Cu2Mg11S12 [R-3m] / DFT (r2SCAN) / high-frequency dielectric constant ε_∞ (r2SCAN) 5.28
alpha-quartz SiO2 [P3221] / DFT (r2SCAN) / high-frequency dielectric constant ε_∞ (r2SCAN) 2.38 [experimental value: electronic permittivity = 2.4 (α-quartz)]
Na2ZnSiS4 [I-4] / DFT (r2SCAN) / high-frequency dielectric constant ε_∞ (r2SCAN) 4.10
B2F4 [P2_1/c] / DFT (r2SCAN) / high-frequency dielectric constant ε_∞ (r2SCAN) 1.92